DFT results

1. tetragonal Be$_8$CoIrAl$_2$ (space group No. 115): HSE06 lattice constant a 4.246 Å, lattice constant c 12.00 Å, density 5.789 g/cm³, mean distance to the nearest neighbour 2.223 Å, shortest distance from Ir to its first shell of neighbours 2.487 Å, longest distance from Ir to its first shell of neighbours 2.633 Å
2. hexagonal Mo$_2$WN (space group No. 194): PET-OMat-S (machine-learned potential) energy of formation 0.01 eV per atom
3. tetragonal Al$_3$NbMo$_4$ (space group No. 123), -1% biaxial strain parallel to (100): r2SCAN volume 15.5 Å³ per atom
4. hexagonal Al$_3$BN$_4$ (space group No. 187): PBEsol energy of formation -0.90 eV per atom
5. MgC2 (space group P42/mnm), +1.6% biaxial strain in the (001) plane: MS2 onset of strong absorption (10 per μm) 4.756 eV, reflectance at 589 nm 13.77 %, refractive index at 589 nm 2.180, extinction coefficient at 589 nm 0.000, refractive index at 193 nm 2.374, extinction coefficient at 193 nm 1.958
6. trigonal Rb$_2$CuVCl$_6$ (space group No. 164): r2SCAN largest spin moment on one atom 1.957 μB
7. rhombohedral Mg$_2$Hg$_2$ZnS$_5$ (space group No. 160): PET-OMat-S (machine-learned potential) bulk modulus 54 GPa
8. monoclinic Hf$_2$ZrO (space group No. 9): r2SCAN lattice constant a 9.685 Å, lattice constant b 5.611 Å, lattice constant c 6.068 Å, density 11.06 g/cm³, mean distance to the nearest neighbour 2.247 Å, β of the conventional cell 122.3 °
9. tetragonal AuAg (space group No. 141), initial structure Fddd: r2SCAN transverse speed of sound in a polycrystal 1.411 km/s, elastic Debye temperature 183.4 K
10. Cs2NiIClBr2 (space group Pm): PBEsol elastic Debye temperature 119.6 K
11. trigonal Sc$_6$SeTe$_8$ (space group No. 156): HSE06 calculated band gap 1.10 eV
12. cubic lanthanum manganite: HSE06 net moment 0.80 μB per atom